terbium silver telluride TbAg₃Te₃ (R-3), (01-12) facet by r2SCAN+rVV10 => E_surf 0.5 J m⁻²
ordered CdSnSb₁.₅P₀.₅ (C2) by Boltzmann equation in r2SCAN+rVV10 (remark: without scattering by electrons) => ratio of largest to smallest principal lattice thermal conductivity at room temperature from the phonon Boltzmann equation at the r²SCAN level 1.04, r2SCAN BTE phonon thermal conductivity κ_ph in the direction of poorest heat conduction at room temperature 4.29 W/m·K, orientation-averaged phonon thermal conductivity at room temperature from r²SCAN Boltzmann transport calculations 4.38 W/m·K